At the r2SCAN+rVV10 level, SBr2 (I-42d) shows a volume of 30.0 Å³/atom. At the r2SCAN+U+rVV10 level, MnTiBr5 (C2/m) shows a density of 4.27 g/cm³ and an energy above competing phases of 8 meV/atom. According to r2SCAN+D4, NH4IO3 (R3m) has a density of 3.42 g/cm³ and an energy above competing phases of 247 meV/atom. In the lab, NH4IO3 (Pna21) shows a density of 3.42 g/cm³ (298 K). At the DFT-PBEsol level, TiMo2C2 (Pbcn) shows a formation energy of -0.49 eV/atom. At the DFT-PBE level, Heusler TiMnCo2 shows a largest atomic moment of 3.04 μB, a magnetisation of 1.16 T, a size of the spin polarisation at Fermi level of 62 % and a lead of parallel spins over the best other order of 93 meV per magnetic atom. According to r2SCAN+U, KFeCr2O8 (C2/m) has a theoretical least direct gap of 2.24 eV. At the r2SCAN linear response level, Rb2BeCo2Se4 (P4_2/nnm) (transition: Néel) shows a Curie-Weiss temperature by linear response of -358 K, a magnon bandwidth by linear response of 74 meV and a magnon speed by linear response of 31.7 km/s. According to hybrid DFT (HSE06), Cs3Lu5Sb6 (F222) has a theoretical band gap of 1.01 eV. According to r2SCAN+U, CsNaCoO3 (Cmcm) has a volume of 15.0 Å³/atom. According to r2SCAN+U, Sr2FePtO6 (P4mm) has a density of 7.09 g/cm³ and a states at Fermi level of 0.307 per eV per atom. At the DFT-PBE level, Li3HS (P63/mmc) shows a bulk modulus of 35 GPa. According to DFT (r2SCAN), Li3PtH6 (R-3c) has a net magnetic moment of 0.00 μB/atom.